We ran r2SCAN+rVV10 on Sn2GeCl8 (P21/c) and found that its orientationally averaged effective hole mass (harmonic average) is 1.093 m₀ and its energy relative to the composition-weighted average of Sn3Cl8 and Ge3Cl8 in their P21/c forms is 23.56 meV per atom. When K2SCl6 (C2/m) is calculated with DFT (PBEsol) (remark: doubtful), the orientationally averaged effective hole mass (harmonic average) is 1.849 m₀. We ran PBEsol+D3(BJ) on Zn5SSe4 (I-4) and found that its orientationally averaged effective hole mass (harmonic average) is 0.246 m₀. When Ga2TeSe (Pnma) is calculated with r2SCAN+rVV10, the orientationally averaged effective hole mass (harmonic average) is 0.306 m₀. We ran DFT (PBEsol) on ordered Ga0.75Al0.25P0.5As0.5 (Pm) and found that its orientationally averaged effective hole mass (harmonic average) is 0.197 m₀. When Sr12SiGe3O4 (Pm) is calculated with DFT (PBEsol) (remark: doubtful: the gap is so narrow that the bands may be inverted), the orientationally averaged effective hole mass (harmonic average) is 0.136 m₀. We ran DFT (r2SCAN) on Cu2HfS3 (P21/m) and found that its orientationally averaged effective hole mass (harmonic average) is 0.576 m₀ and its optical transition energy (median) is 4.204 eV. When Al2B4SbPAs4 (Cm) is calculated with SCAN+rVV10, the orientationally averaged effective hole mass (harmonic average) is 0.252 m₀. We ran r2SCAN+D3(BJ)-ATM on InAlTe2S (Cm) and found that its orientationally averaged effective hole mass (harmonic average) is 0.426 m₀ and its energy relative to the composition-weighted average of InAlS3 and InAlTe3 in their Cmc21 forms is 57.92 meV per atom. We ran DFT (r2SCAN) on Zn4STe3 (I-42m) and found that its orientationally averaged effective hole mass (harmonic average) is 0.267 m₀. When BaReF6 (R-3m) is calculated with r2SCAN+rVV10 (remark: doubtful), the orientationally averaged effective hole mass (harmonic average) is 8.757 m₀. When ZnVO3 (P-1) is calculated with MS1 (remark: doubtful), the orientationally averaged effective hole mass (harmonic average) is 5.182 m₀.